Calculated properties

| compound | symmetry | system | functional | distance from Ti to its farthest first-shell neighbor [Å] | volumetric strain [%] |
|---|---|---|---|---|---|
| orthorhombic Zr₂TiNb₆ | Fmmm, no. 69 | at p = 6 GPa | r2SCAN meta-GGA | 3.272 | -4.180 |